Simulation summary

## BaPtH4 (C2/c)
r2SCAN results
calculated density: 6.56 g/cc
E$_{hull}$ (compound itself excluded from the hull): -49 meV per atom
energy of cohesion: 3.50 eV per atom

## C$_3$H$_3$N$_3$Cl$_4$ (C2, monoclinic)
r2SCAN+D4 results
calculated density: 1.75 g/cc

## La$_5$Mn$_4$Si$_4$H$_6$ (I4/mmm, tetragonal)
r2SCAN results
calculated density: 5.30 g/cc
E$_{hull}$ (compound itself excluded from the hull): 3 meV per atom
energy of cohesion: 4.14 eV per atom
total DOS at the Fermi energy: 0.21 per eV per atom

## ordered Ba$_{1.5}$Ca$_{1.5}$Sb$_2$ (Pmc2$_1$, orthorhombic)
r2SCAN results
calculated density: 4.35 g/cc
energy of cohesion: 3.44 eV per atom

## strontium selenogallate (Cccm, orthorhombic)
PBE results
calculated density: 4.62 g/cc
E$_{hull}$ (compound itself excluded from the hull): -47 meV per atom
energy of cohesion: 3.54 eV per atom

## Lu$_2$Cd$_3$S$_6$ (C2/m, monoclinic)
r2SCAN+rVV10 results
calculated density: 6.05 g/cc
E$_{hull}$ (compound itself excluded from the hull): 64 meV per atom
energy of cohesion: 4.32 eV per atom

## orthorhombic palladium diselenide (Pbca, orthorhombic)
r2SCAN+rVV10 results
calculated density: 6.69 g/cc
E$_{hull}$ (compound itself excluded from the hull): 9 meV per atom
energy of cohesion: 3.60 eV per atom
total DOS at the Fermi energy: 0.04 per eV per atom
observed: density = 6.77 g/cm³ (distorted pyrite-type orthorhombic)

## CaMg$_2$BN$_3$ (P4/mmm, tetragonal)
PBE results
calculated density: 2.68 g/cc
E$_{hull}$ (compound itself excluded from the hull): 172 meV per atom
energy of cohesion: 4.65 eV per atom
total DOS at the Fermi energy: 0.11 per eV per atom

## Li$_4$Y$_3$Mg$_2$Si$_5$ (Immm, orthorhombic)
PBE results
calculated density: 3.08 g/cc
energy of cohesion: 3.62 eV per atom
total DOS at the Fermi energy: 0.36 per eV per atom

## tetragonal Ba₂CuTeO₆ (I4/m, tetragonal)
PBE results
calculated density: 6.56 g/cc
E$_{hull}$ (compound itself excluded from the hull): 28 meV per atom
energy of cohesion: 4.58 eV per atom

## LaMgSnBr (P-3m1, trigonal)
r2SCAN+rVV10 results
calculated density: 4.72 g/cc
E$_{hull}$ (compound itself excluded from the hull): 44 meV per atom
energy of cohesion: 3.91 eV per atom

## KMo2O4 (P-1)
r2SCAN+rVV10 results
calculated density: 5.26 g/cc
E$_{hull}$ (compound itself excluded from the hull): 10 meV per atom
energy of cohesion: 5.59 eV per atom

## Sc$_3$C$_2$Cl (P-3m1, trigonal)
r2SCAN+rVV10 results
calculated density: 3.62 g/cc
E$_{hull}$ (compound itself excluded from the hull): -62 meV per atom
energy of cohesion: 6.14 eV per atom

## La$_2$ZnCoO$_6$ (R-3, rhombohedral)
r2SCAN results
calculated density: 7.15 g/cc
energy of cohesion: 5.69 eV per atom

## NiAl$_2$GeO$_6$ (R3, rhombohedral)
r2SCAN+U results
calculated density: 5.18 g/cc

## orthorhombic lithium iron dioxide (Pmmn, orthorhombic)
r2SCAN+U results
calculated density: 4.35 g/cc
E$_{hull}$ (compound itself excluded from the hull): 22 meV per atom
observed: LiFeO2 (cubic, Fm-3m): density = 4.368 g/cm³ (single crystal)

## Sn9Si16O30S20 (P-1)
r2SCAN+rVV10 results
calculated density: 3.21 g/cc
E$_{hull}$ (compound itself excluded from the hull): 50 meV per atom
energy of cohesion: 5.40 eV per atom

## UVSe3 (Pnma)
r2SCAN results
calculated density: 7.72 g/cc
energy of cohesion: 4.95 eV per atom

## Mn3As2 (Ibam)
r2SCAN results
calculated density: 5.02 g/cc
energy of cohesion: 3.52 eV per atom

## Na$_2$MgCl$_4$ (Pbam, orthorhombic)
r2SCAN+rVV10 results
calculated density: 2.32 g/cc
E$_{hull}$ (compound itself excluded from the hull): 5 meV per atom
energy of cohesion: 3.51 eV per atom

## TiSnO3 (R-3)
PBE results
calculated density: 4.02 g/cc
E$_{hull}$ (compound itself excluded from the hull): -9 meV per atom
energy of cohesion: 5.91 eV per atom

## Gd2Co3Be (R-3m)
r2SCAN results
calculated density: 8.84 g/cc
energy of cohesion: 4.38 eV per atom
total DOS at the Fermi energy: 0.74 per eV per atom

## LiLa$_4$AlSi$_4$ (P4/m, tetragonal)
r2SCAN+rVV10 results
calculated density: 4.79 g/cc
E$_{hull}$ (compound itself excluded from the hull): 50 meV per atom
energy of cohesion: 4.84 eV per atom
total DOS at the Fermi energy: 0.36 per eV per atom

## WRe$_2$Ni$_2$Os (P2$_1$/m, monoclinic)
r2SCAN results
calculated density: 17.91 g/cc
energy of cohesion: 6.78 eV per atom
total DOS at the Fermi energy: 0.596 per eV per atom